According to GGA-PBEsol, monoclinic MnNi₂ (C2/m, monoclinic) has an atomic volume of 10.8 Å³/atom.

According to MACE-MPA-0 (machine-learned potential), triclinic Os₉O₁₀ (P-1, triclinic) (remark: without LO-TO splitting) has a highest Γ-point phonon frequency of 493 1/cm.

According to r²SCAN, SnTiVN4 (Cmc21) has an atomic volume of 10.2 Å³/atom.

At the GGA-PBEsol level, monoclinic Co₃GaAl₂In (C2/m, monoclinic) (-3% biaxial strain in the (001) plane) shows an a of 5.615 angstrom, a length of lattice vector b of 8.005 angstrom, a cell length c of 4.910 angstrom, a calculated density of 7.446 g/cc, an average nearest-neighbor distance ⟨dNN⟩ of 2.445 angstrom and a shortest bond length from Ga to its first coordination sphere of 2.445 angstrom.

At the r²SCAN level, monoclinic As₃N₅ (C2/c, monoclinic) shows an atomic volume of 15.3 Å³/atom.

At the rMS-RPBEl level, trigonal PtSn₄S₁₀ (P-3m1, trigonal) (remark: doubtful: it includes the strain energy of another functional's geometry) shows an E_form of -0.27 eV atom⁻¹.

At the MS1 level, LaHfSbO6 (P312) shows an atomic volume of 14.5 Å³/atom.

According to r²SCAN, hexagonal GdPdGa (P-62m, hexagonal) (remark: without LO-TO splitting) has a highest Γ-point phonon frequency of 181 1/cm.